We ran HISS on a Si vacancy near the SiO₂/4H-SiC(1-100) interface (depth 1.0 Å on the 4H-SiC side of interface 1, 3C+1O coordination) (remark: one site in one model; includes a wider rearrangement of the stack; its rebonding leaves an atom further out short of a bond; not converged with the cell's size; the same calculation in HSE06 missed its lab check) and found that its Hubbard U of the defect level, U_eff, with q = -3 as the middle charge state is -0.23 eV.
When N_O near the a-SiO₂/a-InGaZnO₄ interface (0.8 Å from interface 1 in a-InGaZnO₄, coordinated by 1 Ga, 1 In and 1 Si) is calculated with HSE06 (remark: one site in one model; includes a wider rearrangement of the stack; not converged with the cell's size; this method missed its lab check), the Hubbard U of the defect level, U_eff, with q = +2 as the middle charge state is -0.50 eV and the Hubbard U of the defect level, U_eff, with q = +1 as the middle charge state is -0.27 eV.
We ran HISS on Fe_Ga near the a-Al₂O₃/a-InGaZnO₄ interface (interface 2, depth 0.4 Å into a-InGaZnO₄, 5 oxygen neighbors) (remark: one site in one model) and found that its Hubbard U of the defect level, U_eff, with q = 0 as the middle charge state is 1.94 eV.
We ran r²SCAN on a Si vacancy near the interface of Al2O3 on Si(001) (8.6 Å into the Si from interface 2, the lower (001) face of Si against Al2O3, at a site bonded to 4 Si) (remark: one site in one model; a broken-symmetry spin state; the same calculation in HSE06 missed its lab check) and found that its Hubbard U of the defect level, U_eff, with q = 0 as the middle charge state is 0.44 eV.
We ran HISS on a V_In defect in the vicinity of the interface between Al₂O₃ and the As-terminated (001) surface of In₀.₅Ga₀.₅As (8.4 Å into In₀.₅Ga₀.₅As from interface 2, lower As-terminated (001) In₀.₅Ga₀.₅As against Al₂O₃, site bonded to 4 As) (remark: one site in one model; the defect moves or rebonds away from this site; not converged with the cell's size; a broken-symmetry spin state; the same calculation in HSE06 missed its lab check) and found that its Hubbard U of the defect level, U_eff, with q = 0 as the middle charge state is -0.79 eV.
We ran r²SCAN on interstitial O in amorphous In-Ga oxide (In:Ga = 1:1) (at a site where it rests at charge 0 as a peroxide ion, with O bonded to Ga at 1.94 Å, In at 2.27 Å, and O bonded to Ga at 1.89 Å, Ga at 2.07 Å) (remark: a learned potential made the glass; not checked against measurements, and a related check on crystals missed; a single hole may be bound too weakly; one site in one model) and found that its U_eff is -0.63 eV.
We ran r²SCAN on interstitial oxygen near the interface of SiO₂ on Si₃N₄ (1.5 Å inside a-Si₃N₄ from interface 2, Si coordination number 3 (q = +2) and 2 (q = -2)) (remark: one site in one model; includes a wider rearrangement of the stack; the defect moves or rebonds away from this site; its depth differs with its charge; the same calculation in HSE06 missed its lab check) and found that its Hubbard U of the defect level, U_eff, with q = 0 as the middle charge state is 1.65 eV.
We ran TASK on an oxygen vacancy near the a-SiO₂/β-Ga₂O₃(-201) interface (1.7 Å into β-Ga₂O₃ from interface 2, site bonded to 3 Ga) (remark: one site in one model; a nearby site is lower; a lower state of another sort isn't counted; includes a wider rearrangement of the stack; not converged with the cell's size; the same calculation in HSE06 missed its lab check) and found that its Hubbard U of the defect level, U_eff, with q = +1 as the middle charge state is 0.50 eV.
We ran HISS on a Ga vacancy near the interface of an Al₂SiO₅ layer on a GaN(0001) substrate (1.5-Å depth in GaN relative to interface 2, (000-1) (N-polar) GaN face adjoining Al₂SiO₅, bonded to 4 N atoms) (remark: one site in one model; the defect moves or rebonds away from this site; the same calculation in HSE06 missed its lab check) and found that its Hubbard U of the defect level, U_eff, with q = +1 as the middle charge state is -0.15 eV and its Hubbard U of the defect level, U_eff, with q = 0 as the middle charge state is -0.34 eV.
We ran HSE06 on H interstitial near the amorphous La₂O₃/amorphous SiO₂ interface (3.5 Å inside a-SiO₂ from interface 2, coordinated by 1 O (q = +1) or 1 Si (q = -1)) (remark: one site in one model; includes a wider rearrangement of the stack; its depth differs with its charge; this method missed its lab check) and found that its Hubbard U of the defect level, U_eff, with q = 0 as the middle charge state is -3.15 eV.
When interstitial O in amorphous In-Ga-Zn oxide (In:Ga:Zn = 1:3:6) (at a site where it rests at charge 0 as a peroxide ion, with O bonded to Zn at 1.92 Å, Zn at 1.95 Å, Zn at 2.24 Å, and O bonded to Zn at 1.98 Å, Zn at 2.10 Å) is calculated with HISS (remark: a learned potential made the glass; not checked against measurements, and a related check on crystals missed; a single hole may be bound too weakly; one site in one model; includes a lasting rearrangement of the glass), the U_eff is -0.03 eV.
When H_i near the interfaces of Hf₀.₅Zr₀.₅O₂ with a SiO₂ interlayer on Si(001) (interface 2 (first one between SiO₂ and Hf₀.₅Zr₀.₅O₂), 1.7 Å into a-SiO₂, bonded to 1 O (charge +1) or 2 Hf (charge -1)) is calculated with HSE06 (remark: one site in one model; its depth differs with its charge; this method missed its lab check), the Hubbard U of the defect level, U_eff, with q = 0 as the middle charge state is -4.54 eV.
We ran HISS on interstitial O in amorphous In-Ga-Zn-O with an In:Ga:Zn atomic ratio of 2:1:3 (at a site where it rests at charge 0 as a peroxide ion, with O bonded to Zn at 2.01 Å, Ga at 2.13 Å, Zn at 2.39 Å, and O bonded to Zn at 1.98 Å, Zn at 2.09 Å, In at 2.50 Å) (remark: a learned potential made the glass; not checked against measurements, and a related check on crystals missed; a single hole may be bound too weakly; one site in one model; includes a lasting rearrangement of the glass) and found that its U_eff is -0.65 eV.
When interstitial O in amorphous In-Ga-Zn-O with an In:Ga:Zn atomic ratio of 2:1:2 (site where it relaxes to a peroxide ion in the 0 charge state, with one O coordinated to Zn at 1.94 and 1.95 Å and the other to Ga at 1.90 Å and Zn at 2.10 Å) is calculated with r²SCAN (remark: a learned potential made the glass; not checked against measurements, and a related check on crystals missed; a single hole may be bound too weakly; one site in one model; includes a lasting rearrangement of the glass; a lower form of another sort isn't counted), the U_eff is -0.78 eV.
We ran TASK on interstitial H near the Si₃N₄/Si(111) interface (5.8 Å from interface 1 into the Si, q = +1: bonded to 2 Si, q = -1: bonded to 1 Si) (remark: one site in one model; the same calculation in HSE06 missed its lab check) and found that its Hubbard U of the defect level, U_eff, with q = 0 as the middle charge state is -0.10 eV.
We ran TASK on interstitial H near the interface of orthorhombic Hf0.5Zr0.5O2(100) on amorphous SiO2 (1.8 Å into the amorphous SiO2 from interface 1, bonded to 1 O at charge +1, bonded to 1 Si at charge -1) (remark: one site in one model; the H stays a proton, with its electrons on the stack's own atoms; its depth differs with its charge; the same calculation in HSE06 missed its lab check) and found that its Hubbard U of the defect level, U_eff, with q = 0 as the middle charge state is -3.23 eV.
We ran HISS on H_i at the Si₃N₄/Al₀.₂₅Ga₀.₇₅N interface for both polarities of Al₀.₂₅Ga₀.₇₅N (in Si₃N₄ (amorphous), d = 0.1 Å from interface 2 with Al₀.₂₅Ga₀.₇₅N(000-1), N face, bonded to 1 N and to 1 Si in charge states +1 and -1, respectively) (remark: one site in one model; the H stays a proton, with its electrons on the stack's own atoms; the same calculation in HSE06 missed its lab check) and found that its Hubbard U of the defect level, U_eff, with q = 0 as the middle charge state is -1.08 eV.
We ran HSE06 on amorphous indium gallium oxide (In:Ga = 1:5 in atomic ratio) with interstitial oxygen (site hosting a peroxo group at defect charge 0, one O having Ga neighbors at 1.97 and 2.01 Å, its partner Ga at 1.95 Å and In at 2.23 Å) (remark: a learned potential made the glass; not checked against measurements, and a related check on crystals missed; a single hole may be bound too weakly; one site in one model) and found that its U_eff is -1.21 eV.
We ran HSE06+D3(BJ) on a W vacancy near the interface of amorphous HfO2 on monolayer WSe2 (3.2 Å into the monolayer WSe2 from interface 1, at a site bonded to 6 Se) (remark: one site in one model; the carrier is trapped on other atoms nearby; the defect moves or rebonds away from this site; not converged with the cell's size; this method missed its lab check) and found that its Hubbard U of the defect level, U_eff, with q = +2 as the middle charge state is 0.42 eV.
We ran HSE06+D3(BJ) on an O vacancy near the interface of amorphous Al2O3 on SnO(001) (1.5 Å into the amorphous Al2O3 from interface 2, at a site bonded to 3 Al) (remark: one site in one model; a lower structure may be missing; this method missed its lab check) and found that its Hubbard U of the defect level, U_eff, with q = +1 as the middle charge state is -0.14 eV.
We ran HISS on a Ge vacancy near the SiO₂/relaxed Si₀.₂₅Ge₀.₇₅(001) interface (6.1 Å into Si₀.₂₅Ge₀.₇₅ from interface no. 2, site having 3 Ge and 1 Si atoms as bonding partners) (remark: one site in one model; not converged with the cell's size; the same calculation in HSE06 missed its lab check) and found that its Hubbard U of the defect level, U_eff, with q = 0 as the middle charge state is 0.16 eV.
We ran TASK on interstitial H near the HfSiO₄/Si(001) interface (amorphous HfSiO₄ side, 0.2 Å from Si/HfSiO₄ interface 1 at the upper Si(001) face, +1 charge state bonded to 1 Si, -1 state to 1 Si) (remark: one site in one model; its rebonding leaves an atom further out short of a bond; not converged with the cell's size; its depth differs with its charge; the same calculation in HSE06 missed its lab check) and found that its Hubbard U of the defect level, U_eff, with q = 0 as the middle charge state is -1.55 eV.
When a single Ge vacancy in the near-interface region of GeO₂ on (001)-oriented Ge (distance to interface 2 = 0.1 Å, in a-GeO₂, nearest neighbors 1 × Ge, 3 × O) is calculated with r²SCAN (remark: one site in one model; includes a wider rearrangement of the stack; the carrier is trapped on other atoms nearby; not converged with the cell's size; the same calculation in HSE06 missed its lab check), the Hubbard U of the defect level, U_eff, with q = +1 as the middle charge state is -0.47 eV.
We ran TASK on interstitial H near the interface of SiO₂ on Si₀.₇₅Ge₀.₂₅(110) strained to Si (9.5 Å into Si₀.₇₅Ge₀.₂₅ from interface 2, Si coordination 2 (charge +1) and 1 (charge -1)) (remark: one site in one model; the same calculation in HSE06 missed its lab check) and found that its Hubbard U of the defect level, U_eff, with q = 0 as the middle charge state is -0.40 eV.
We ran TASK on Al_Zr near the a-ZrO₂/a-Al₂O₃ interface (interface 1, depth 4.7 Å into a-ZrO₂, 6 oxygen neighbors) (remark: one site in one model; involves a charge at which the stack's own anions bond to each other; not converged with the cell's size; the same calculation in HSE06 missed its lab check) and found that its Hubbard U of the defect level, U_eff, with q = 0 as the middle charge state is -0.31 eV.
When a near-interface H interstitial at coherently strained Al₀.₅Ga₀.₅N on GaN(0001) (GaN side of interface 1 ((0001) Ga face, adjoining Al₀.₅Ga₀.₅N), distance 2.7 Å, bonded neighbors 1 N for charge +1 and 3 Ga for charge -1) is calculated with HSE06 (remark: one site in one model; its depth differs with its charge; this method missed its lab check), the Hubbard U of the defect level, U_eff, with q = 0 as the middle charge state is -1.73 eV.
We ran HSE06 on an As vacancy near the interface of pseudomorphic Al₀.₂₅Ga₀.₇₅As on GaAs(001) (7.8 Å into Al₀.₂₅Ga₀.₇₅As from interface no. 2, site having 1 Al and 3 Ga atoms as bonding partners) (remark: one site in one model; this method missed its lab check) and found that its Hubbard U of the defect level, U_eff, with q = +2 as the middle charge state is -0.33 eV, its Hubbard U of the defect level, U_eff, with q = +1 as the middle charge state is 0.98 eV and its Hubbard U of the defect level, U_eff, with q = 0 as the middle charge state is -0.05 eV.
When an Al vacancy near the interface of Al2O3 on Al0.25Ga0.75N(0001) (6.0 Å into the Al0.25Ga0.75N from interface 1, the Ga face, (0001), of Al0.25Ga0.75N against Al2O3, at a site bonded to 4 N) is calculated with r²SCAN (remark: one site in one model; the same calculation in HSE06 missed its lab check), the Hubbard U of the defect level, U_eff, with q = -1 as the middle charge state is 0.44 eV and the Hubbard U of the defect level, U_eff, with q = -2 as the middle charge state is 0.43 eV.
We ran TASK on interstitial O near the interface of SiO2 on the polar faces of Al0.25Ga0.75N (0.5 Å into the amorphous SiO2 from interface 2, the N face, (000-1), of Al0.25Ga0.75N against SiO2, bonded to 1 Ga + 1 Si at charge +2, bonded to 1 Ga + 1 Si at charge -2) (remark: one site in one model; includes a wider rearrangement of the stack; the defect moves or rebonds away from this site; an unsure charge correction; its depth differs with its charge; the same calculation in HSE06 missed its lab check) and found that its Hubbard U of the defect level, U_eff, with q = -1 as the middle charge state is -2.40 eV.
We ran HISS on an O vacancy close to the o-HfO₂(100)/a-SiO₂ heterointerface (depth 4.5 Å in o-HfO₂ (from interface 1), 3-fold Hf-coordinated site) (remark: one site in one model; a nearby site is lower; a lower state of another sort isn't counted; the same calculation in HSE06 missed its lab check) and found that its Hubbard U of the defect level, U_eff, with q = +1 as the middle charge state is 0.27 eV.
We ran TASK on interstitial H near the HfO₂/Si(001) interface (0.2 Å into the Si from interface 1, the upper (001) face of Si against HfO2, bonded to 1 O at charge +1, bonded to 2 Hf at charge -1) (remark: one site in one model; its rebonding leaves an atom further out short of a bond; its depth differs with its charge; the same calculation in HSE06 missed its lab check) and found that its Hubbard U of the defect level, U_eff, with q = 0 as the middle charge state is -2.49 eV.
We ran HSE06 on interstitial H near the Si₃N₄/GaN(1-100) interface (0.8 Å from interface 2 in a-Si₃N₄, bonded to 1 N for q = +1 and to 1 Ga + 1 Si for q = -1) (remark: one site in one model; this method missed its lab check) and found that its Hubbard U of the defect level, U_eff, with q = 0 as the middle charge state is -3.42 eV.